| compound | symmetry | system | functional | remark | result | expt. |
|---|---|---|---|---|---|---|
| UCoSn5 | P4/mmm, No. 123 | - | DFT (PBEsol) | doubtful | largest atomic spin magnetic moment 2.013 μ_B | - |
| Cd3SbCl3 | Pm, No. 6 | - | DFT (PBEsol) | - | bulk modulus 12 GPa | - |
| MgZn2S3 | P-3m1 | - | r2SCAN meta-GGA | - | mass per unit volume 4.173 g/cm3; average nearest-neighbor distance 2.549 angstrom; length of lattice vector a 3.613 angstrom; cell length c 17.69 angstrom; average S-site bond length (6 nearest neighbors) 2.554 angstrom | - |
| AgSi2AsP2 | Cc | - | DFT (PBEsol) | - | volume 20.0 Å³ per atom | - |
| SnHfS2Se2 | - | sheet | r2SCAN meta-GGA | without LO-TO splitting | highest-frequency Γ mode without LO–TO splitting 318 cm-1 | - |
| TeAsI | P21/m, No. 11 | +2.4% biaxial strain in the (100) plane | HSE06+D3 | - | d_max from As to its first coordination shell 3.262 angstrom; strain along the (100) plane normal -2.743 % | - |
| ordered Ba0.5Sr0.5ZrO3 | Imm2, No. 44 | -1% uniaxial strain along [100] | rigid-ion Morse (force field) | - | volume 14.5 Å³ per atom | - |
| neptunium mononitride | Fm-3m, No. 225 | - | DFT-LDA | - | C12 119.8 GPa; C44 55.74 GPa; largest atomic spin magnetic moment 2.174 μ_B; Poisson's ratio (Hill) 0.331; polycrystalline P-wave velocity 4.666 km/s; shear sound speed (polycrystalline) 2.347 km/s | ordered moment = 1.4 μB (for Np) |
| LiSc2Ni | P4/mmm, No. 123 | on the lattice of MgSc2Ni | PBEsol+DMFT | - | highest long-lived on-site d-electron moment in the paramagnetic (PM) phase 0.070 μ_B; largest instantaneous d-electron local moment 1.036 μ_B; m*/m_band 1.070 | - |
| Ti5Al2C3 MAX phase | - | -1% uniaxial strain along [11-20] | vdW-DF-cx | - | density of states within about 0.2 eV of the Fermi energy 0.339 states/eV per atom | - |
| InVO4 | Cmcm | at 5 GPa | HSE06 hybrid DFT | - | theoretical band gap 4.85 eV | - |
| CaCdZnSe3 | Imm2, No. 44 | - | DFT (PBEsol) | - | hole effective mass m_h* harmonically averaged over directions 0.982 m_0 | - |
| YZn2Sn2 | P4/nmm, No. 129 | - | DFT (PBEsol) | - | ΔE_f -0.22 eV/atom | - |
| La3Au2Pb4 | C2/m, No. 12 | - | r2SCAN meta-GGA | - | mass per unit volume 10.14 g/cm3; average nearest-neighbor distance 2.912 angstrom; length of lattice vector a 12.41 angstrom; cell length b 4.802 angstrom; cell length c 9.279 angstrom; β (conventional cell) 104.0 degrees | - |
| Ti3Co4Ag | P3m1, No. 156 | - | EAM (force field) | - | Hill-averaged shear modulus G_H 46.82 GPa; Hill-averaged Young's modulus 126.2 GPa; C11 198.6 GPa; C12 117.9 GPa; C13 93.44 GPa; C33 238.8 GPa | - |
| In6WO12 | R-3, No. 148 | +5.4% shear strain between [1-100] and [0001] | DFT (PBEsol) | - | hole effective mass m_h* harmonically averaged over directions 2.542 m_0; E_strain 8.559 meV atom⁻¹; stress in shear 4.122 GPa | - |